PBE0@PBE gives a free-standing 2D crystal of Pb2SSe (remark: doubtful) a conduction band minimum below the vacuum level of 2.58 eV. CHGNet 0.3.0+D3(BJ) (machine-learned potential) predicts that LiScS2 (P3m1) (+0.5% biaxial strain in the (0001) plane) has an average volume per atom of 20.4 Å3/atom. GGA-PBE predicts that alpha-Ti (P63/mmc, hexagonal) has a lowest ω_opt(Γ) (< 0 if imaginary) of 131.2 cm^-1. TPSS gives Mg6Zn2Te7Se (Imm2, orthorhombic) a directional harmonic mean hole mass ⟨1/mh*⟩⁻¹ of 0.493 m_e. PET-OMat-S (machine-learned potential) predicts that FeCoNi2 intermetallic (Pmm2, orthorhombic) (ε_biax = +0.8% in the (010) plane) has an average volume per atom of 11.1 Å3/atom. PBE+D3(BJ) predicts that In3GaSe3S (P3m1, trigonal) (+1.5% biaxial (0001) strain at constant perpendicular cell length) has an average nearest-neighbour interatomic distance of 2.602 Å, a smallest first-neighbour distance of sulfur of 2.560 Å and a longest S–X distance (X = first-shell neighbor) of 2.560 Å. MACE-MPA-0 (machine-learned potential) predicts that WFe2Al intermetallic (Fm-3m, cubic) (constrained to the NbFe2Al lattice) has a shear modulus (VRH average) of 83.71 GPa, a Young's modulus (Voigt–Reuss–Hill average) of 216.6 GPa, an elastic stiffness constant C11 of 244.0 GPa, an elastic stiffness constant C12 of 140.8 GPa, an elastic stiffness constant C44 of 115.8 GPa and a ν_VRH of 0.294. GGA-PBEsol gives hafnium titanium ruthenium oxide (HfTiRu2O8) (P2/m, monoclinic) (uniaxial [100] strain of +1.2%) a strain energy of 0.525 meV per atom and a uniaxial normal stress (compression negative) of 1.447 GPa. GGA-PBEsol predicts that SrZrO3 (Cmcm) has a mass density of 5.477 g/cc, an average nearest-neighbour interatomic distance of 2.187 Å, a lattice constant a of 8.139 Å, a cell length b of 8.244 Å, a lattice parameter c of 8.200 Å and a minimum distance from Zr to any other atom of 2.088 Å. Experiment gives SrZrO3 (Pnma) a density of 5.48 g/cm³. PBE0@PBE predicts that AgLiTaNbO6 (R3, rhombohedral) has a calculated E_gap of 5.00 eV. GGA-PBE predicts that Pb3GeSn2 (P3m1, trigonal) has a calculated E_gap of 0.00 eV. r²SCAN predicts that palladium niobium selenide (Pd3Nb2Se8) (Pbam, orthorhombic) has a lattice constant a of 11.00 Å, a cell length b of 15.38 Å, a lattice parameter c of 3.593 Å, a mass density of 6.210 g/cc, an average nearest-neighbour interatomic distance of 2.479 Å and a smallest first-neighbour distance of selenium of 2.444 Å. GGA-PBEsol gives a free-standing 2D crystal of In2SeS a calculated E_gap of 1.79 eV. GGA-PBEsol predicts that Cd2HgZnTe4 (P3m1) (P3m1 order with 40% unlike pairs) has an average volume per atom of 32.7 Å3/atom. PBEsol+U predicts that hafnium titanium tin oxide (Hf2TiSnO8) (P-42m, tetragonal) has a calculated lowest direct band-gap energy E_dir of 3.231 eV. SevenNet-l3i5 (machine-learned potential) predicts that Cu2Ga2HfSnO8 (Imm2, orthorhombic) has a lowest ω_opt(Γ) (< 0 if imaginary) of 56.29 cm^-1. DFT-LDA predicts that gallium aluminum oxide (GaAl3O6) (Cm, monoclinic) (remark: doubtful: it includes the strain energy of another functional's geometry) has a ΔHf of -2.92 eV per atom. GGA-PBEsol predicts that Ni4GeSi3 (R3, rhombohedral) (ε_biax = +3% in the (0001) plane) has a lattice constant a of 6.554 Å, a lattice parameter c of 7.638 Å, a mass density of 6.867 g/cc, an average nearest-neighbour interatomic distance of 2.373 Å, a smallest first-neighbour distance of silicon of 2.370 Å and a longest Si–X distance (X = first-shell neighbor) of 2.867 Å. PET-OMat-S (machine-learned potential) gives VSi5C6 (P-4m2, tetragonal) (pressure: 2.5 GPa) an average volume per atom of 10.6 Å3/atom. GGA-PBE predicts that Ga5P3As2 (R3m, rhombohedral) has a mass density of 4.472 g/cc, an average nearest-neighbour interatomic distance of 2.403 Å, a lattice constant a of 3.960 Å, a lattice parameter c of 48.51 Å and a mean distance between the gallium site and the 4 closest atoms of 2.426 Å. PET-OMat-S (machine-learned potential) predicts that YAu4In intermetallic (F-43m, cubic) has a shear modulus (VRH average) of 20.44 GPa, a Young's modulus (Voigt–Reuss–Hill average) of 57.54 GPa, an elastic stiffness constant C11 of 114.5 GPa, an elastic stiffness constant C12 of 98.57 GPa and an elastic stiffness constant C44 of 37.68 GPa. GW (G0W0 from PBE) predicts that osmium germanide (OsGe) (P213, cubic) (+1.6% biaxial (111) strain at constant perpendicular cell length) (remark: doubtful: the step to a band edge, which was taken from another method's bands, may not hold here) has a calculated lowest direct band-gap energy E_dir of 0.658 eV. r²SCAN predicts that SnGe6SeTe6 (Cm, monoclinic) (remark: doubtful: it includes the strain energy of another functional's geometry) has a ΔHf of -0.07 eV per atom. GGA-PBEsol gives Cd2Zn2S3Se (P3m1, trigonal) (uniaxial [1-100] strain of +1.2%) a directional harmonic mean hole mass ⟨1/mh*⟩⁻¹ of 0.344 m_e, a strain energy of 0.522 meV per atom and a uniaxial normal stress (compression negative) of 0.719 GPa.